Simulation summary

According to PBEsol, SnC (space group P3m1, No. 156) (+0.8% biaxial strain in the (0001) plane) (remark: doubtful) has a static dielectric constant of 14.2.
According to PBEsol, TiPd2O6 (space group P-31m) (remark: doubtful) has a static dielectric constant of 38.1.
At the PBEsol level, La$_{2}$WN$_{4}$ (space group Fddd, No. 70) shows a static dielectric constant of 21.0.
According to PBEsol, Cs$_{3}$Rb$_{3}$Cl$_{2}$Br$_{4}$ (space group C2, No. 5) has a static dielectric constant of 5.8.
At the PBEsol level, LaBiO2Se (space group I4mm) shows a static dielectric constant of 42.1.
At the PBEsol level, chlorargyrite (AgCl) (+1.6% uniaxial strain along [111], other dimensions held) shows a static dielectric constant of 13.3. When unstrained AgCl (rock salt (B1), Fm-3m) is measured, the static permittivity is 12.3 (at 1 MHz).
According to r²SCAN+D4, CsCuClBr (space group Cmcm) has a static dielectric constant of 6.2.
According to PBEsol, CaPbCdO$_{2}$Cl$_{2}$ (space group Cm, No. 8) has a static dielectric constant of 15.1.